DFT results

Within r²SCAN, a Hf–vacancy defect pair (Hf<sub>In</sub>–V<sub>In</sub>) in monoclinic indium gallium zinc oxide (P2/m) (Ga and Zn ordered in rows, charge -2, on the In site with 6 O at 2.15 to 2.21 Å and the In site with 6 O at 2.17 to 2.23 Å, atom: O with 1 Zn at 1.92 Å, 1 Hf at 1.97 Å and 1 In at 2.13 Å, 2.0 Å from the defect) is found to have a QTAIM atomic charge of O in the ground state of -1.27 e and an O Bader charge variation ΔQ with respect to the perfect lattice of 0.01 e.
Within transition-state theory on rev-vdW-DF2//r2SCAN+rVV10, the reaction O-H* + WF6 → O-WF5* + HF (first ligand exchange) on a-SiO<sub>2</sub> (4.1 OH/nm²) (1.45 nm² cell) (remark: r2SCAN+rVV10 missed its lab check on barriers; one patch of a glass that a learned potential made; the products lie above the transition state) is found to have a common logarithm of the rate coefficient in s⁻¹ for reaction from the adsorbed state at T = 300 °C of 6.2 and a common logarithm of the rate coefficient in s⁻¹ for reaction from the adsorbed state at T = 400 °C of 7.0.
Experimentally, MoAl12 (Im-3) has a = 7.575 Å (body-centred cubic). cubic MoAl<sub>12</sub> (Im-3) was studied in r²SCAN, where its unit cell dimension a equals 7.538 Å.
Within harmonic transition-state theory on rev-vdW-DF2, the elementary step OH* + * → H* + O* on Ru(10-15) with 8.9 O/nm² pre-adsorbed (1.35 nm² cell) (remark: this method missed its lab check on clean surfaces' barriers; the layer rearranges into a higher form than its reference, and a lower one may exist; the barrier may be too high, as the path starts above the reactants' lowest state; the search may have missed a lower arrangement of the layer) is found to have a log10 of the forward rate constant in s⁻¹ at 200 °C of 0.9, a log10 of the forward rate constant in s⁻¹ at 300 °C of 3.0, a log10 of the forward rate constant in s⁻¹ at 400 °C of 4.5 and a common logarithm of the rate constant of the back reaction in s⁻¹ per site, at 300 °C and unit coverages of 8.6.
F at the O position (F<sub>O</sub>) in monoclinic hafnium dioxide (P2<sub>1</sub>/c) (charge 0, spin 1/2, on the O site with 3 Hf at a mean 2.08 Å, about C1 symmetry, nucleus: Hf with 7 O at 2.05 to 2.24 Å, 3.38 Å from the atom with the most spin) was studied in PBEsol on HSE06 geometries, where its spin-up minus spin-down electron count in the atom's Voronoi cell equals 0.037 electrons.
An interstitial Ca atom (Ca<sub>i</sub>) in alpha-aluminium oxide (in the lowest form on its migration path) was studied in GGA-PBEsol (remark: not checked against measurements), where its lowest principal value of the elastic dipole tensor for q = +2, E<sub>F</sub> = E<sub>VBM</sub> (positive = expansive) equals 22.2 eV, its P<sub>2</sub> (principal elastic dipole components ordered P<sub>1</sub> ≤ P<sub>2</sub> ≤ P<sub>3</sub>, positive = expansive), q = +2, E<sub>F</sub> = E<sub>VBM</sub> equals 27.6 eV and its most positive principal value of the elastic dipole tensor for charge state +2, Fermi level pinned at the VBM (positive for an expansive defect) equals 50.1 eV.
the reaction HCOOH* → HCOO* + H* on Mo(110) precovered with 10.7 O per nm² (1.12 nm² cell) was studied in RPBE//rev-vdW-DF2 (remark: the layer has a lower arrangement that the search missed; counts from the reactant's rearranged layer; the top may be too high, as its layer is in a higher form than the reactant's), where its transition-state destabilization relative to the clean surface, both energies referenced to the gas (positive = less stable) equals 0.97 eV.